DFT-r2SCAN run on Pd16B3 (C2/c, no. 15) (remark: −0.68 eV and −0.93 eV on other faces) finished: difference in adsorption energies (H minus O) at the r²SCAN level = -0.90 eV